- MgHfZn3 in Cmcm: r2SCAN meta-GGA shortest Zn–Zn bond length 2.45 Å, dNN(Mg–Zn) 2.83 Å, dNN(Hf–Zn) 2.88 Å
- rhombohedral BaNbB₂O₆ in R3̄: r2SCAN meta-GGA in-plane (ab) electron effective mass 1.9 m₀, electron effective mass me* along the c direction 5.3 m₀
- monoclinic Zr₂HfScP₄ in P2/m: r2SCAN meta-GGA Sc 3d partial density of states at the Fermi level per eV per Sc atom 0.37, Hf 5d partial density of states at the Fermi level per eV per Hf atom 0.52, Zr 4d partial density of states at the Fermi level per eV per Zr atom 0.79, P 3p partial density of states at the Fermi level per eV per P atom 0.11
- triclinic Bi₃Sr₄F₁₇ in P1: r2SCAN meta-GGA energy offset between the first and second valence bands 0.01 eV
- tetragonal VCoMg₁₄O₁₆ in P4/mmm: r²SCAN+U net magnetic moment μ 0.00 μB/atom
- tetragonal Bi₂SnMg in I4̄2d: r²SCAN+rVV10 Vzz at the Mg nucleus 0.18 ×10²¹ V/m², magnesium electric field gradient (EFG) asymmetry parameter 0.00, abs(CQ) for Mg 0.863 MHz, highest pure quadrupole resonance frequency of magnesium 0.259 MHz, Vzz at the Sn nucleus 1.02 ×10²¹ V/m², tin electric field gradient (EFG) asymmetry parameter 0.00
- monoclinic AcHF₁₀B₂ in P2₁/m: r2SCAN meta-GGA avg. Bader charge (Ac) 2.58 e, avg. Bader charge (B) 2.53 e, avg. Bader charge (H) 0.77 e, avg. Bader charge (F) -0.84 e
- Rb3LaPu2O9 in P3m1: r2SCAN meta-GGA magnetization 0.092 T
- monoclinic Co₄YbO₈ in C2/m: r²SCAN+U number of electrons in occupied 5d states per Yb atom 1.0, centroid of the occupied Yb 5d PDOS (E_VBM = 0) -4.10 eV, number of electrons in occupied 4f states per Yb atom 13.1, centroid of the occupied Yb 4f PDOS (E_VBM = 0) -1.91 eV, number of electrons in occupied 3d states per Co atom 7.1, centroid of the occupied Co 3d PDOS (E_VBM = 0) -2.64 eV
- trigonal ZrTlNaCl₆ in P3̄1c: HSE06 hybrid DFT calculated Eg (direct) 3.94 eV, calculated Eg (with SOC) 3.70 eV, calculated Eg^dir (with SOC) 3.87 eV
- K3PuSb2Te6 in C2/m: HSE06 hybrid DFT calculated band gap 1.92 eV
- rhombohedral MgSr₂SbO₆ in R3̄: r2SCAN meta-GGA average QTAIM atomic volume of Sr 16.2 Å^3, average QTAIM atomic volume of Mg 4.4 Å^3, average QTAIM atomic volume of Sb 8.4 Å^3, average QTAIM atomic volume of O 13.7 Å^3
- orthorhombic Sc₄BaS₆ in Cmcm: r2SCAN meta-GGA imaginary part of the interband dielectric function at 3 eV 4.2, imaginary part of the interband dielectric function at 5 eV 6.3
- Sr2Mg3Ga2 in C2/m: r2SCAN meta-GGA ρλ along the worst axis 31.1 ×10⁻¹⁶ Ω m²
- CaYCuTe3 in P21/m: r²SCAN+rVV10 bulk modulus divided by modulus of rigidity 2.22, P-wave velocity VP 3.50 km s⁻¹, shear-wave speed cs 1.86 km s⁻¹, average acoustic velocity 2.07 km s⁻¹, Debye temperature 201 K, minimum lattice thermal conductivity 0.42 W m⁻¹ K⁻¹
- Ca3Au8Sn in R3m: r2SCAN meta-GGA density of states at the Fermi level 0.28 per eV per atom